1. heterobilayer of SnSSe over PtSe₂, stacked AbC AcB, with atomic planes Se, Sn, S from the bottom up in the upper layer, sites lettered from the bottom, anions in capitals, strained to a common lattice: HSE06 on r2SCAN+rVV10 geometries (remark: not checked against measurements) computed band gap 1.09 eV
2. rocksalt-structured AlN with 37.5% of its cation sites taken by Mg and 12.5% by Mo, stress-free, one quasi-random Al24Mg18Mo6N48 cell: HSE06 on r2SCAN+rVV10 geometries (remark: this method missed its lab check) computed band gap (counting any defect levels) 1.43 eV
3. perovskite phase of KTaO₃, (111) film at 0% biaxial strain, space group Pm-3m: HSE06 on r2SCAN+rVV10 geometries (remark: not checked against measurements) computed band gap 3.58 eV
4. vacancy-compensated Mg-doped Hf₀.₂₅Zr₀.₇₅O₂ (monoclinic, P21/c) with 3.12% Mg on cation sites and 1.56% vacancies on O sites, stress-free, one quasi-random Zr24Hf7MgO63 cell: DFT (r2SCAN) (remark: not checked against measurements) computed band gap (counting any defect levels) 4.22 eV
5. GaN with dual cation substitution by Be (16.7%) and Ge (16.7%) in the layered-hexagonal (h-BN-type) phase, layers held planar, stress-free, one quasi-random Ga32Be8Ge8N48 cell: HSE06 on r2SCAN+rVV10 geometries (remark: this method missed its lab check) computed band gap (counting any defect levels) 2.21 eV
6. polar orthorhombic (Pca21) HfO2 with Sc on 3.12% of the cation sites and V on 3.12% of the cation sites, stress-free, one quasi-random Hf30ScVO64 cell: HSE06 on r2SCAN+rVV10 geometries (remark: not checked against measurements) computed band gap (counting any defect levels) 3.02 eV
7. m-ZrO₂ (P21/c) with 3.12% S on the anion sublattice, stress-free, Zr32O62S2 cell: HSE06 on r2SCAN+rVV10 geometries (remark: not checked against measurements) computed band gap (counting any defect levels) 3.69 eV
8. wurtzite ZnO with Zr on 2.08% of the cation sites and compensating vacancies on 2.08% of the cation sites, stress-free, one quasi-random Zn46ZrO48 cell, uniform polarization reversal through the layered hexagonal structure: HSE06 on r2SCAN+rVV10 geometries computed band gap (at the transition state) 2.74 eV
9. centrosymmetric orthorhombic (Pbcn) HfO₂ with Lu dopants on 6.25% of the metal sites and dopant-compensating vacancies on 1.56% of the O sites, clamped to the polar phase's (001) plane at -2% biaxial strain, in its own lowest orientation, one quasi-random Hf30Lu2O63 cell: HSE06 on r2SCAN+rVV10 geometries (remark: not checked against measurements) computed band gap (counting any defect levels) 5.20 eV
10. perovskite (SrTiO₃)_8 containing 4 substitutional Ca at Sr positions, one quasi-random cell, (111) film at -2% biaxial strain, space group P1: HSE06 on r2SCAN+rVV10 geometries (remark: not checked against measurements) computed band gap 3.70 eV
11. polar orthorhombic (Pca21) ZrO2 with Si on 3.12% of the cation sites and Ti on 3.12% of the cation sites, stress-free, one quasi-random Zr30SiTiO64 cell, lowest unconstrained path found for polarization reversal in 32 formula units: HSE06 on r2SCAN+rVV10 geometries (remark: the polar phase is strongly distorted) computed band gap (at the transition state) 4.96 eV
12. Ca:HfO₂, monoclinic P21/c, with Ca on 3.12% of cation sites, compensating V_O on 1.56% and uncompensated V_O on 3.12% of O sites, stress-free, one quasi-random Hf31CaO61 cell: HSE06 on r2SCAN+rVV10 geometries (remark: not checked against measurements; a structure wasn't relaxed in its final electronic state) computed band gap (counting any defect levels) 0.86 eV
13. NbOI₂-structured monolayer TaOI₂, relaxed from a polar start: DFT (LDA) (remark: not checked against measurements; it has no polar well) computed band gap 0.85 eV
14. an α-In2Se3-type monolayer of Ga2Se2Te (Se-Ga-Se-Ga-Te from the bottom), the polar form is the one with its fourfold metal below, in the reversed form with its fourfold metal above, on the polar form's lattice: HSE06 on r2SCAN+rVV10 geometries (remark: not checked against measurements) computed band gap 2.00 eV
15. Zn and Mo co-doped wurtzite GaN (37.5% and 12.5% of cation sites, respectively), stress-free, one quasi-random Ga24Zn18Mo6N48 cell: DFT (r2SCAN) (remark: the same calculation in HSE06 missed its lab check; a structure wasn't relaxed in its final electronic state; a structure has almost no gap, so the k-mesh may be too coarse) computed band gap (counting any defect levels) 0.00 eV
16. NbOI₂-structured monolayer HfOBr₂, relaxed from a polar start: DFT (PBEsol) (remark: not checked against measurements; it has no polar well) computed band gap 2.13 eV